DFT results

- Nb3Cr (Fm-3m), Mn substituting for Cr, 1 in 8: r²SCAN+SOC density of electronic states g(E) within roughly 0.4 eV on either side of the Fermi level 1.204 states/eV per atom
- BaZn3Ga (I4mm, No. 107), neutral Zn self-interstitial, 25-atom simulation cell, with respect to the elemental phases: r²SCAN+SOC (remark: doubtful: it includes the strain energy of another functional's geometry) formation energy E_f 0.9 eV